Simulation summary

compound & case & theory & remark & isotropic ²⁵Mg hyperfine coupling a [MHz] & axial ²⁵Mg hyperfine coupling b (A∥ = a + 2b) [MHz] \\
\hline
MgO & complex of nitrogen at the oxygen position and gallium at the magnesium position, charge -1, spin 1/2, about C4v symmetry, nucleus: Mg with 1 N at 2.08 Å and 5 O at 2.12 to 2.13 Å, 3.98 Å from the atom with the most spin & DD-PBE0 on HSE06 geometries & this charge is never the stable one; the isotropic part lacks core polarization & -7.52 & -0.34 \\